Computed values

When the (101̄2) facet of Zr₃Si₂C₂ (space group P6₃/mmc, no. 194) is calculated with r²SCAN (remark: perhaps lowered by a distortion), the surface formation energy is 1.65 J/m^2. We ran r²SCAN on the (100) facet of TiMnFeCo (space group F4̄3m, no. 216) and found that its surface formation energy is 2.16 J/m^2. We ran r²SCAN on the (100) facet of Mn₂SnO₆ (space group P4₂/mnm, no. 136) and found that its surface formation energy is 1.32 J/m^2. When the (112̄0) facet of Cr(HF₂)₃ (space group R3̄, no. 148) is calculated with r²SCAN+U+rVV10, the surface formation energy is 0.55 J/m^2.